DFT results

We ran HSE06 on B substituting for Si at the Σ3 (112)[1-10] symmetric tilt grain boundary in diamond-cubic Si (charge state q = 0, one solute per 1.45 nm² of boundary) (remark: not checked against measurements; its zero is rough, as the thin grains aren't like the bulk; a carrier is delocalized, so it depends on the cell's size) and found that its segregation energy from a substitutional site in bulk Si (negative if bound) (most stable site) is -0.21 eV.